First-principles data

| compound | symmetry | system | method | remark | energy of substitution [eV] |
|---|---|---|---|---|---|
| chromium gallium carbide MAX phase | #194 | Pb_Ga center, 1 in 8 | PBEsol | doubtful: the cells may be in different spin or electronic states, so their differences needn't come from the stated change | 2.04 |
| C15 Co2Ta | #227 | Sb_Co center, 1 in 16 | r2SCAN | - | 0.69 |
| B1 cadmium(II) sulfide | - | Ru_Cd center, 1 in 27 | PBEsol | doubtful | 1.05 |
| D019 Co3Mo | #194 | Al_Mo center, 1 in 6 | PBEsol | - | -0.40 |
| H2MoO3Cl2 | #31 | W_Mo center, 1 in 4 | rev-vdW-DF2 | - | -0.44 |
| barium tin oxide | #74 | Al_Sn center, 1 in 6 | SevenNet-l3i5+D3(BJ) (machine-learned potential) | doubtful | -1.45 |
| carbon | #166 | P_C center (site 1 of 2), 1 in 64 | r2SCAN+rVV10 | - | 3.43 |
| ZnWO4 | P2/c | Ca substituting for Zn, 1 in 4 | N12 | doubtful: it includes the strain energy of another functional's geometry | -3.54 |
| MoWNbTa | #35 | Zr_Ta center, 1 in 9 | PBEsol | - | 0.66 |
| ScLuLa2O6 | #187 | F_O center (next to 3 Lu), 1 in 24 | PBEsol | doubtful: the cell, or its vacuum, may be too small for this result | 0.93 |
| Mg2B | #12 | S_B center, 1 in 18 | r2SCAN | - | 0.80 |
| ZnBa2O3 | #15 | Co_Zn center, 1 in 4 | r2SCAN+rVV10 | - | 1.04 |
| TlSc3B | #166 | Se_B center, 1 in 7 | SOGGA | doubtful: it includes the strain energy of another functional's geometry | -2.54 |
| V4NbB6 | #65 | Fe_V center (site 2 of 2), 1 in 16 | MACE-MPA-0 (machine-learned potential) | - | 1.42 |
| B3P2Sb | #44 | Ga_B center (next to 3 P and 1 Sb), 1 in 27 | r2SCAN | - | 1.05 |
| SnTaS3Se | #156 | P_S center (site 2 of 3), 1 in 12 | PET-MAD-S 1.6 (machine-learned potential) | doubtful: it includes the strain energy of another functional's geometry | 2.17 |
| AlGa4Pt3La2 | #115 | Ba_La center, 1 in 8 | HSE06 | - | 1.37 |
| SnGe2Si5 | Pmm2 | Ga substituting for Ge (site 2 of 2), 1 in 8 | r2SCAN | - | 0.42 |
| ZrSiO4 | I41/amd | As substituting for O, 1 in 32 | HSE06 | - | 9.30 |
| As2Se3 | C2/m | Co substituting for As (3-fold site), 1 in 12 | rVV10 | - | 0.62 |
| InSr2 | #157 | Ag_In center (6-fold site), 1 in 9 | OFR2 | doubtful: it includes the strain energy of another functional's geometry | 0.68 |
| AlGa5P2As4 | #25 | Si_Ga center (site 4 of 5), 1 in 10 | PBEsol+D3 | doubtful: it includes the strain energy of another functional's geometry | 1.25 |
| MoWTa2N4 | #156 | O_N center (next to 6 Ta), 1 in 16 | SOGGA | doubtful: it includes the strain energy of another functional's geometry | -0.75 |
| hexagonal AuK5P2 | P6_3/mmc, hexagonal | substitutional Rb impurity at the K site (next to 7 K and 4 P), sublattice concentration 1/30 | r2SCAN | - | 0.05 |
| BaMg2Au2 | I4/mmm | Li substituting for Au, 1 in 10 | r2SCAN | - | 1.60 |
| Nb3Au2 | I4/mmm | Mn substituting for Au, 1 in 10 | AM05 | doubtful: it includes the strain energy of another functional's geometry | 1.10 |
| InMg5 | #12 | Ca_Mg center (site 3 of 3), 1 in 45 | PBEsol | - | -0.13 |
| InAu5 | #123 | Ni_Au center (next to 9 Au and 1 In), 1 in 20 | PBEsol | - | 0.46 |
| cesium lead tribromide | #63 | Cl_Br center (4-fold site), 1 in 18 | SevenNet-l3i5+D3(BJ) (machine-learned potential) | - | -0.22 |
| h-yttrium indate | - | Li_In center, 1 in 6 | PBEsol | - | 3.34 |
| InSc2Mg | #63 | Pb_In center, 1 in 12 | mBEEF | doubtful: it includes the strain energy of another functional's geometry | -0.01 |
| BaIrIn4 | Pmma | Ga substituting for In (next to 2 Ir), 1 in 16 | r2SCAN | - | -0.34 |